Computed values

At the HSE06 level, Ti on Hf's site in HfO2 (space group Pca21) (charge +2, spin 1, about C1 symmetry, nucleus: Hf with 7 O at 2.10 to 2.22 Å, 3.26 Å from the atom with the most spin) (remark: hardly checked against measurements for such a metal; a lower, rearranged state exists; the electron may be partly the host's own; the isotropic part lacks core polarization) shows an A_iso(¹⁷⁷Hf) of -7.16 MHz and a ¹⁷⁷Hf anisotropic hyperfine parameter b (A∥ = a + 2b) of -0.28 MHz.